According to WC, a (100)-oriented W2MoSi6 surface in C2/m (7.8 Å thick) has a work function of 4.5 eV.